DFT results

- GdScO3 (gadolinium scandium oxide) (space group P63cm, No. 185), temperature: 300, grain: 20: DFT (PBEsol) share of the heat-carrying phonons' scattering that is by four-phonon collisions at 300 K by the Boltzmann equation in PBEsol 4.1 %, free path beyond which half of the heat is carried at 300 K by the Boltzmann equation in PBEsol 82.5 nm
- TiCr2Po4 (space group C2/m, No. 12): Meep, on r2SCAN wire-grid extinction ratio at 365 nm 26.4 dB, wire-grid transmittance at 365 nm 66 %
- BaYCuS3 (space group Cmcm, No. 63): DD-RSH-CAM with spin-orbit coupling calculated band gap 2.61 eV
- SnO2 (stannic oxide) (space group Fd-3m, No. 227): r2SCAN meta-GGA net magnetic moment 0.00 μB/atom
- MgMnO4 (space group Cmcm, No. 63): r2SCAN+U free path beyond which half of the heat is carried at 300 K by the Boltzmann equation in r2SCAN+U 17.5 nm, share of the heat-carrying phonons' scattering that is by four-phonon collisions at 300 K by the Boltzmann equation in r2SCAN+U 9.0 %
- LiZn3Ga (space group P21/m, No. 11): r2SCAN meta-GGA density 6.16 g/cm³, energy above competing phases 50 meV/atom, cohesive energy 1.89 eV/atom, states at Fermi level 0.20 per eV per atom
- Pr2Ga2I (space group P63/mmc, No. 194): rev-vdW-DF2 volume 26.9 Å³/atom
- MgB2O4 (space group C2/c): r2SCAN meta-GGA shear modulus 102 GPa, Young's modulus 253 GPa
- Y4AgIn3 (space group Im-3m, No. 229): r2SCAN meta-GGA resistivity at 300 K of a square wire 8 nm wide in r2SCAN 69.0 μΩ cm
- rhombohedral antimony tritelluride: r2SCAN+D4 calculated least direct gap 0.36 eV
- gurimite (barium orthovanadate): r2SCAN+rVV10 density 5.25 g/cm³, energy above competing phases -151 meV/atom, cohesive energy 6.22 eV/atom; vs experiment: density = 5.14 g/cm³
- In2Ti2O7 (space group Fd-3m, No. 227): HSE06 hybrid DFT calculated least direct gap 2.28 eV, calculated band gap with spin-orbit coupling 2.06 eV, density 5.96 g/cm³, energy above competing phases 126 meV/atom
- Y9Al5S21 (space group R3, No. 146): r2SCAN meta-GGA bulk modulus 66 GPa
- Ge3As2P (space group C2/m, No. 12): HSE06 hybrid DFT net magnetic moment 0.00 μB/atom
- Ni3Se4O10Cl2 (space group C2/m): r2SCAN+U net magnetic moment 0.11 μB/atom
- Mg3MoN4 (space group Pmn21): r2SCAN meta-GGA lattice thermal conductivity along a at 300 K by the Boltzmann equation in r2SCAN 41.21 W/(m K), lattice thermal conductivity along b at 300 K by the Boltzmann equation in r2SCAN 34.04 W/(m K), lattice thermal conductivity along c at 300 K by the Boltzmann equation in r2SCAN 43.17 W/(m K), free path beyond which half of the heat is carried at 300 K by the Boltzmann equation in r2SCAN 145.9 nm, mean lattice thermal conductivity with one isotope of each element at 300 K by the Boltzmann equation in r2SCAN 42.51 W/(m K), share of the heat-carrying phonons' scattering that is by four-phonon collisions at 300 K by the Boltzmann equation in r2SCAN 2.5 %